Computed values

Compound & Space group & Case & Theory & Remark & Result \\
\hline
Te1 Ti3 & Pm$\bar{3}$n & neutral V$_\text{Te}$ center, simulation box of 32 atoms & GGA-PBEsol & - & density of states within about 0.4 eV of the Fermi energy 1.433 states/eV per atom \\
Al2 Ru1 Ti1 & F$\bar{4}$3m & Zr$_\text{Ti}$ center, 1 out of 16 & LAK & doubtful: it includes the strain energy of another functional's geometry & ΔE$_{sub}$ 0.4 eV \\
YAu2Al4Si & P4/nmm & In substituting for Au (5-fold site), 1 in 8 & HSE & - & density of states within about 0.4 eV of the Fermi energy 0.172 states/eV per atom \\
Cu1 Pd1 V3 & I4mm & - & r²SCAN & - & volume per atom 13 Å3/atom \\
Al2 Cu5 Ga1 & I4/mmm & - & GGA-PBEsol & - & density of states within about 0.2 eV of the Fermi energy 0.215 states/eV per atom \\
Mo2 N4 Ti1 V1 & P3m1 & (11$\bar{2}$0) facet, 5.6 Å thick layer & AM05 & - & vacuum work function 3.5 eV \\
Ba1 In2 Pt1 Rh1 & P4/nmm & (100) facet, 4.6 Å thick layer & r2SCAN+SOC & - & density of states within about 0.2 eV of the Fermi energy 0.519 states/eV per atom \\
Ca1 Rh1 Zn1 & Pnma & - & r²SCAN & - & ΔE$_f$ -0.5 eV/atom \\
Ga2 Hf1 Y2 & - & (100)-oriented film, about 14 Å thick, orientation given in the ordered crystal's axes, with aluminum in place of the outermost gallium & HSE03 & - & density of states within about 0.2 eV of the Fermi energy 0.921 states/eV per atom \\
K2 Pd3 Se4 & Fmmm & (110) facet, 8.2 Å thick layer & HISS & - & calculated E$_g$ 0.0 eV \\
La2 O2 Sb1 & I4/mmm & - & GGA-PBEsol & - & ΔE$_f$ -2.7 eV/atom \\
TaMoO4 & Cmmm & (100) surface, 10.4 Å film & GGA-PBEsol & - & density of states within about 0.2 eV of the Fermi energy 0.454 states/eV per atom \\